| Compound | Space group | System | Theory | Remark | ΔE<sub>sub</sub> [eV] |
|---|---|---|---|---|---|
| CsMg<sub>2</sub>Cd<sub>2</sub>As<sub>3</sub> | Pmmm | indium substitutional on cadmium, substitution level 1/8 | MACE-MPA-0 (machine-learned potential) | - | 0.33 |
| Sn<sub>4</sub>PtS<sub>10</sub> | P-3m1 | phosphorus substitutional on sulfur (site 3 of 5), substitution level 1/30 | r2SCAN+rVV10 | - | 2.45 |
| plattnerite (PbO<sub>2</sub>) | - | carbon substitutional on oxygen, substitution level 1/16 | SevenNet-0 (machine-learned potential) | - | 6.07 |
| Cr3Si-type Nb<sub>3</sub>Pt | - | hafnium substitutional on niobium, substitution level 1/24 | DFT-HSE06 | doubtful: it includes the strain energy of another functional's geometry | -0.38 |
| Rh<sub>3</sub>NiZn<sub>4</sub> | P4/mmm | gold substitutional on nickel, substitution level 1/4 | r2SCAN+rVV10 | - | 0.01 |
| CaZnHf<sub>2</sub>N<sub>4</sub> | Cmcm | lithium substitutional on zinc, substitution level 1/4 | optB88-vdW | doubtful: it includes the strain energy of another functional's geometry | -0.48 |
| D022 TaPd<sub>3</sub> | I4/mmm | calcium substitutional on palladium (site 2 of 2), substitution level 1/27 | DFT-HSE06 | - | 2.85 |
| Si | P2<sub>1</sub>/m | carbon at a substitutional site (site 6 of 9), substitution level 1/36 | MACE-MPA-0 (machine-learned potential) | - | 1.61 |
| Ti2NbSi2 | P4/mbm | Zr substituting for Ti, 1 in 12 | DFT (LDA) | doubtful: it includes the strain energy of another functional's geometry | 0.04 |
| Ca<sub>3</sub>SiO | Imma | bismuth substitutional on silicon, substitution level 1/8 | DFT-HSE06 | doubtful | -0.65 |
| Sr<sub>2</sub>SnF<sub>8</sub> | C2/m | germanium substitutional on tin, substitution level 1/4 | DFT-PBEsol | - | 0.06 |
| Sb<sub>2</sub>S<sub>3</sub> | P-1 | germanium substitutional on antimony (site 3 of 4), substitution level 1/16 | DFT (LDA) | doubtful: it includes the strain energy of another functional's geometry | 0.70 |